Calculated properties

amorphous InZnO_x (In/Zn = 1/2), 11 O atoms (those within 4 Å of the defect) at interstitial H (charge -1; as H on metal; nearest metals Zn at 1.6 Å, Zn at 1.8 Å, Zn at 2.5 Å, In at 2.9 Å and Zn at 3.3 Å)
functional: r2SCAN
remark: not checked against measurements; a learned potential made the glass; usually not the lowest form at this charge; without the cell's charged background, about 0.2 eV higher per unit of positive charge
mean initial-state O 1s binding-energy shift (relative to the same atoms without the defect): 0.05 eV